First-principles data

## AsBeCa₂P (space group C2/m)
r²SCAN+rVV10 results
weighted surface energy of the Wulff shape: 0.86 J/m²
relative area of the most exposed facet family in the Wulff construction: 29 %
flatness of the equilibrium crystal shape: 1.16
crystal elongation from the Wulff construction: 1.005
ECS sphericity: 0.91
ΔE_f (5 nm particle): -0.998 eV per atom

## BeS₄Zn₃ (space group I4̄2m)
r²SCAN+rVV10 results
weighted surface energy of the Wulff shape: 0.722 J/m²
relative area of the most exposed facet family in the Wulff construction: 68 %
flatness of the equilibrium crystal shape: 1.02
crystal elongation from the Wulff construction: 1
ECS sphericity: 0.90
ΔE_f (5 nm particle): -0.925 eV per atom

## BaCuSn3 (space group I4mm)
r²SCAN+rVV10 results
weighted surface energy of the Wulff shape: 0.705 J/m²
flatness of the equilibrium crystal shape: 1
crystal elongation from the Wulff construction: 1.09
ECS sphericity: 0.94
ΔE_f (5 nm particle): -0.311 eV per atom

## titanium silicocarbide (Ti₃SiC₂) (space group P6₃/mmc)
PBEsol results
weighted surface energy of the Wulff shape: 2.55 J/m²
relative area of the most exposed facet family in the Wulff construction: 48.2 %
flatness of the equilibrium crystal shape: 1
crystal elongation from the Wulff construction: 1.31
ECS sphericity: 0.93
ΔE_f (5 nm particle): -0.675 eV per atom

## AsCe₄S₃ (space group I4/mmm), face: (0 0 1)
PBEsol results
weighted surface energy of the Wulff shape: 0.83 J/m²
flatness of the equilibrium crystal shape: 1
crystal elongation from the Wulff construction: 1.02
ΔE_f (5 nm particle): -1.722 eV per atom
proportion of the equilibrium crystal habit covered by {001} faces: 32.9 %

## orthorhombic platinum silicide
r²SCAN results
weighted surface energy of the Wulff shape: 1.34 J/m²
relative area of the most exposed facet family in the Wulff construction: 25 %
flatness of the equilibrium crystal shape: 1.12
crystal elongation from the Wulff construction: 1.07
ECS sphericity: 0.95
ΔE_f (5 nm particle): -0.530 eV per atom

## In₄MgSc₃ (space group P4/mmm)
r²SCAN results
weighted surface energy of the Wulff shape: 1.03 J/m²
flatness of the equilibrium crystal shape: 1
crystal elongation from the Wulff construction: 1.18
ECS sphericity: 0.93
ΔE_f (5 nm particle): -0.289 eV per atom

## Ag₂S₃Si (space group Cmc2₁)
r²SCAN+rVV10 results
weighted surface energy of the Wulff shape: 0.422 J/m²
relative area of the most exposed facet family in the Wulff construction: 40 %
flatness of the equilibrium crystal shape: 1.56

## CuInMnSe₃ (space group C222₁)
r²SCAN+rVV10 results
weighted surface energy of the Wulff shape: 0.60 J/m²
relative area of the most exposed facet family in the Wulff construction: 35 %
flatness of the equilibrium crystal shape: 1.07
crystal elongation from the Wulff construction: 1.05
ECS sphericity: 0.91
ΔE_f (5 nm particle): -0.537 eV per atom

## ZrFe3 (space group P-4m2)
r²SCAN results
weighted surface energy of the Wulff shape: 2.429 J/m²
relative area of the most exposed facet family in the Wulff construction: 36 %
flatness of the equilibrium crystal shape: 1
crystal elongation from the Wulff construction: 1
ECS sphericity: 0.98
ΔE_f (5 nm particle): 0.112 eV per atom

## mullite-type Bi₂Ga₄O₉
PBEsol results
weighted surface energy of the Wulff shape: 0.822 J/m²
relative area of the most exposed facet family in the Wulff construction: 29 %
flatness of the equilibrium crystal shape: 1.07
crystal elongation from the Wulff construction: 1.15
ECS sphericity: 0.89
ΔE_f (5 nm particle): -1.626 eV per atom

## niobium trisulfide-I (space group P1̄)
r²SCAN+rVV10 results
weighted surface energy of the Wulff shape: 0.34 J/m²
relative area of the most exposed facet family in the Wulff construction: 58 %
flatness of the equilibrium crystal shape: 2.62
crystal elongation from the Wulff construction: 1.79
ECS sphericity: 0.68
ΔE_f (5 nm particle): -0.882 eV per atom

## CuSb₃Sn₂ (space group I4̄m2)
r²SCAN+rVV10 results
remark: with most of the surface rearranged
weighted surface energy of the Wulff shape: 0.52 J/m²
flatness of the equilibrium crystal shape: 1.035
crystal elongation from the Wulff construction: 1
ECS sphericity: 0.95
ΔE_f (5 nm particle): 0.217 eV per atom

## zinc(II) selenide (ZnSe), face: (2 1 0)
r²SCAN+rVV10 results
weighted surface energy of the Wulff shape: 0.56 J/m²
relative area of the most exposed facet family in the Wulff construction: 98 %
flatness of the equilibrium crystal shape: 1
crystal elongation from the Wulff construction: 1
ECS sphericity: 0.91
ΔE_f (5 nm particle): -0.725 eV per atom
experimental value: surface energy = 0.6 J/m² ((110) face, fracture energy, fracture experiments)

## O₁₂Sr₃Ta₄ (space group Im3̄)
r²SCAN+rVV10 results
weighted surface energy of the Wulff shape: 1.49 J/m²
flatness of the equilibrium crystal shape: 1
crystal elongation from the Wulff construction: 1
ECS sphericity: 0.95
ΔE_f (5 nm particle): -3.117 eV per atom

## HfSbSc (space group I4/mmm)
r²SCAN+rVV10 results
weighted surface energy of the Wulff shape: 1.39 J/m²
relative area of the most exposed facet family in the Wulff construction: 38 %
flatness of the equilibrium crystal shape: 1.34
crystal elongation from the Wulff construction: 1
ECS sphericity: 0.92
ΔE_f (5 nm particle): -0.504 eV per atom

## MgO₁₀V₄ (space group P2₁/m)
r²SCAN results
weighted surface energy of the Wulff shape: 0.53 J/m²
relative area of the most exposed facet family in the Wulff construction: 51 %
ΔE_f (5 nm particle): -2.546 eV per atom

## SnV₅ (space group Cmmm)
PBEsol results
weighted surface energy of the Wulff shape: 2.22 J/m²
relative area of the most exposed facet family in the Wulff construction: 34 %
flatness of the equilibrium crystal shape: 1.075
crystal elongation from the Wulff construction: 1.08
ECS sphericity: 0.95
ΔE_f (5 nm particle): 0.202 eV per atom

## Gd6Zn23 (space group Fm-3m)
PBEsol results
weighted surface energy of the Wulff shape: 1.299 J/m²
flatness of the equilibrium crystal shape: 1
crystal elongation from the Wulff construction: 1
ECS sphericity: 0.98
ΔE_f (5 nm particle): -0.151 eV per atom

## Hf₂NbSi₂ (space group P4/mbm)
r²SCAN results
weighted surface energy of the Wulff shape: 2.34 J/m²
flatness of the equilibrium crystal shape: 1.02
crystal elongation from the Wulff construction: 1
ECS sphericity: 0.96
ΔE_f (5 nm particle): -0.548 eV per atom

## perovskite gadolinium nickelate (space group Pnma)
r²SCAN results
weighted surface energy of the Wulff shape: 1.48 J/m²
relative area of the most exposed facet family in the Wulff construction: 39 %

## KMg₄O₁₂P₃ (space group P1̄)
r²SCAN results
weighted surface energy of the Wulff shape: 0.791 J/m²
relative area of the most exposed facet family in the Wulff construction: 27 %
flatness of the equilibrium crystal shape: 1.04
crystal elongation from the Wulff construction: 1.37
ECS sphericity: 0.89
ΔE_f (5 nm particle): -2.728 eV per atom

## LiLa2TaO6 (space group P21/c)
r²SCAN results
weighted surface energy of the Wulff shape: 0.98 J/m²
relative area of the most exposed facet family in the Wulff construction: 34 %
flatness of the equilibrium crystal shape: 1.01
crystal elongation from the Wulff construction: 1.11
ECS sphericity: 0.93
ΔE_f (5 nm particle): -3.292 eV per atom

## beta-calcium tetraborate
r²SCAN results
weighted surface energy of the Wulff shape: 1.13 J/m²